{"formula": "an O vacancy near the interface of Al2O3 on In-terminated InP(001)", "case": "0.7 Å into the amorphous Al2O3 from interface 2, the lower cation-terminated (001) face of InP against Al2O3, at a site bonded to 2 Al + 1 In", "xc": "DFT-r2SCAN", "remark": "one site in one model; shallow levels aren't counted", "stable charge across the gap of InP [e]": 0.00}